Calculations on an isolated La⁰–Pb⁰ atom pair (vs. E_cm, classical scattering on the repulsive part of V(r), lowest state found) with scalar-relativistic PBE0 (remark: not checked against measurements) yield a momentum-transfer cross section (at 100 eV) of 6.46 Å², a momentum-transfer cross section (at 300 eV) of 4.11 Å², a momentum-transfer cross section (at 1000 eV) of 2.37 Å² and a momentum-transfer cross section (at 3000 eV) of 1.32 Å².
Calculations on an isolated Os⁰–Hg⁰ atom pair (vs. E_cm, classical scattering on the repulsive part of V(r), lowest state found) with scalar-relativistic PBE0 (remark: not checked against measurements) yield a momentum-transfer cross section (at 100 eV) of 5.81 Å², a momentum-transfer cross section (at 300 eV) of 3.83 Å², a momentum-transfer cross section (at 1000 eV) of 2.28 Å² and a momentum-transfer cross section (at 3000 eV) of 1.34 Å².